Simulation summary

DFT-r2SCAN predicts that VRuIr2 in Ama2, no. 40 has a reflectance (450 nm) of 71 %, a reflectance (550 nm) of 66 %, a reflectance (633 nm) of 64 % and a reflectance (650 nm) of 63 %.